Ti3CrN4 (space group Pmmm), neutral N vacancy (site 3 of 3), 32-atom cell
functional: GGA-PBEsol
density of states within about 0.4 eV of the Fermi level: 0.456 states/eV per atom
spin polarisation near the Fermi level: -0.78 %
largest spin moment on one atom: 1.912 μB

Pt9CuSn2 (space group P4/mmm), Au substituting for Pt (site 4 of 4), 1 in 18
functional: HSEsol
density of states within about 0.4 eV of the Fermi level: 0.496 states/eV per atom

V6FeIr (space group Pm-3), Mn_Fe defect, sublattice concentration 1/4
functional: LDA
density of states within about 0.4 eV of the Fermi level: 0.846 states/eV per atom

Y5N (space group R-3m)
functional: r²SCAN
density of states within about 0.4 eV of the Fermi level: 1.073 states/eV per atom

ordered Hf0.5Zr0.5Sb0.5As0.5 (space group P63mc), Nb_Zr defect, sublattice concentration 1/8
functional: HSE
density of states within about 0.4 eV of the Fermi level: 0.234 states/eV per atom

Cr3Co (space group Pm-3n)
functional: r2SCAN+rVV10
density of states within about 0.4 eV of the Fermi level: 0.899 states/eV per atom
spin polarisation near the Fermi level: 4.71 %
largest spin moment on one atom: 1.449 μB

Mg8Pd19AuP8 (space group I4/mmm)
functional: HSEsol
density of states within about 0.4 eV of the Fermi level: 0.166 states/eV per atom

Pd12CuSb3 (space group P4/mmm), Cu_Sb (q = 0) defect (site 1 of 2), supercell size: 32 atoms
functional: GGA-PBEsol
density of states within about 0.4 eV of the Fermi level: 0.760 states/eV per atom

Zn3Ta2NbF18 (space group Immm)
functional: r²SCAN
remark: doubtful: the average over energy may be far from the value at the Fermi level itself, and can even change the other way
density of states within about 0.4 eV of the Fermi level: 1.016 states/eV per atom

Ta4AlB10 (space group P6/mmm), Ti substituting for Ta (site 1 of 2), 25% Ti
functional: LDA+SOC
density of states within about 0.4 eV of the Fermi level: 0.217 states/eV per atom

MoSi2-type Au2Al (space group I4/mmm), Li_Al defect, sublattice concentration 1/9
functional: rev-vdW-DF2
density of states within about 0.4 eV of the Fermi level: 0.242 states/eV per atom

MgLa2Rh3Ge4 (space group P-4m2), V_Rh (q = 0) defect (5-fold site), supercell size: 30 atoms
functional: GGA-PBEsol
density of states within about 0.4 eV of the Fermi level: 0.619 states/eV per atom